{"compound": "MoOCl3* → MoCl3* + O* on Mo(110) precovered with 10.7 Si/nm²", "system": "1.12 nm² cell", "method": "RPBE//rev-vdW-DF2", "remark": "the surface itself rearranges; only an estimate, as no saddle converged; the top lies below the separated reactants or products", "activation energy (Ea) relative to the adsorbed reactant state [eV]": -0.10, "transition-state energy referenced to the vapor-phase reactant [eV]": -0.75, "change in transition-state energy from the clean surface, with both energies relative to the gas [eV]": 1.97}
{"compound": "reaction Ir(MeCp)(cod)* → Ir(MeCp)* + cod* on Ir(111) precovered with 3.7 NH per nm²", "system": "1.61 nm² cell, cod: 1,5-cyclooctadiene", "method": "rev-vdW-DF2", "remark": "this method missed its lab check on clean surfaces' barriers; the layer has a lower arrangement that the search missed; the layer rearranges into a higher form than its reference, and a lower one may exist; the search may have missed a lower arrangement of the layer; the path may rise further; only an estimate, as no saddle converged", "activation energy (Ea) relative to the adsorbed reactant state [eV]": 2.59, "transition-state energy referenced to the vapor-phase reactant [eV]": 1.53}
{"compound": "reaction RuCp2* → Ru(Cp)* + (Cp)* on Ru(0001) precovered with 7.5 CO per nm²", "system": "1.59 nm² cell", "method": "optB88-vdW//rev-vdW-DF2", "remark": "the same calculation in rev-vdW-DF2 missed its lab check on clean surfaces' barriers; DFT didn't follow the whole path", "activation energy (Ea) relative to the adsorbed reactant state [eV]": 1.15}
{"compound": "step Rh(acac)(CO)2* → Rh(CO)2* + acac* on an Rh(211) slab carrying 7.3 preadsorbed CO per nm²", "system": "1.78 nm² cell, acac: acetylacetonate", "method": "optB88-vdW//rev-vdW-DF2", "remark": "the same calculation in rev-vdW-DF2 missed its lab check on clean surfaces' barriers", "activation energy (Ea) relative to the adsorbed reactant state [eV]": 0.66, "transition-state energy referenced to the vapor-phase reactant [eV]": -1.74}
{"compound": "the reaction CF3C(O)CHC(CF)O* → CF2C(O)CHC(CF)O* + F* on Al/Cu-terminated η2-CuAl(001) (axes b < c < a)", "method": "optB88-vdW//rev-vdW-DF2", "remark": "the same calculation in rev-vdW-DF2 missed its lab check", "activation energy (Ea) relative to the adsorbed reactant state [eV]": 0.21}